First-principles data

## Ti₂CN in No. 166, (112̄0) facet, 7.6 Å thick
vdW-DF results
remark: doubtful: it includes the strain energy of another functional's geometry
surface energy: 3.15 J/m2

## ordered Hf₀.₅Zr₀.₅Se₂ in No. 12, 2D sheet, number of layers: 2
LDA results
electron affinity: 5.42 eV

## tantalum disilicide (TaSi₂) in No. 139, (0 0 1) facet, 16.3 Å thick
PBE results
work function: 4.22 eV
measured: TaSi2 (P6222): work function 4.71 eV (298 K)

## PbSiGe2 in P-4m2
PBE results
lattice constant a: 4.208 Å
lattice constant c: 6.107 Å

## ordered Hf₀.₅Ti₀.₅Si in No. 31
PBE results
lattice constant a: 3.716 Å
lattice constant b: 6.716 Å
lattice constant c: 5.143 Å
density: 7.311 g/cm³
mean distance to the nearest neighbour: 2.534 Å
shortest distance between two atoms: 2.437 Å

## ordered PbS₀.₅Se₀.₅ in No. 166, (112̄0) facet, 8.5 Å thick
PBEsol results
ionization potential: 4.66 eV

## Mn₂CoNi in No. 123, (1 1 0) facet, 8.1 Å thick
MEAM (force field) results
surface energy: 1.08 J/m2

## W2SSe3 in P3m1, neutral W vacancy (next to 6 Se), 24-atom cell, from the pure elements
PBEsol results
remark: doubtful: it includes the strain energy of another functional's geometry
formation energy: 4.76 eV

## ZrTiC2 in P4/mmm, neutral C vacancy (next to 4 Ti and 2 Zr), 32-atom cell
PBE results
density of states within about 0.4 eV of the Fermi level: 0.263 states/eV per atom

## L12 TiCo₃ in No. 221, (1 1 1) facet, 4.1 Å thick
PBEsol results
magnetic moment: 0.72 μB/atom

## InGaS2 in P-6m2
PBE+D3(BJ) results
calculated widest gap near the Fermi level: 1.049 eV
calculated gap between filled and empty levels: 1.049 eV

## rhodium(III) fluoride (RhF₃) in No. 167, (112̄0) facet, 4.9 Å thick
BLYP results
electron affinity: 6.46 eV

## W₂MoS₃Se₃ in No. 8
PBE+D3(BJ) results
mean spacing of the layers: 6.232 Å

## InGa2P2As in Imm2, (100) surface, 8.1 Å film
HSE06@PBE results
calculated band gap: 1.93 eV

## Ga₃Al₃P₂As₄ in No. 8
PET-MAD-S 1.6 (machine-learned potential) results
bulk modulus: 70 GPa

## lutetium monotelluride (LuTe) in No. 194, (112̄0) facet, 10.0 Å thick
PBEsol results
density of states within about 0.2 eV of the Fermi level: 0.639 states/eV per atom

## YAl₂N₃ in No. 164, (101̄0) facet, 10.8 Å thick
BLYP results
work function: 3.40 eV

## zirconium(IV) oxide (ZrO₂) in No. 137
PBE results
electron effective mass: 0.81 m_e

## WIrO₄ in No. 65, (0 1 0) facet, 13.3 Å thick
LDA results
density of states within about 0.2 eV of the Fermi level: 0.355 states/eV per atom

## Bi₃Sb₃Se₄Te₅ in No. 8, 2D sheet, 1-layer-thick film
PBE+D3(BJ) results
formation energy: -0.18 eV/atom

## Sn₂GeSeTe₂ in No. 156, (112̄0) facet, 8.5 Å thick
r2SCAN results
electron affinity: 3.97 eV

## MgSc₂Ga₂ in No. 127, neutral Ga interstitial, supercell of 30 atoms
MS2 results
density of states within about 0.4 eV of the Fermi level: 0.586 states/eV per atom

## MoO3-II in P21/m, sheet, 2 layers
r²SCAN+rVV10 results
electron effective mass: 0.68 m_e

## In₃Al₂As₄Sb in No. 160
PET-OMat-S (machine-learned potential) results
remark: without LO-TO splitting
highest zone-center phonon: 341 cm-1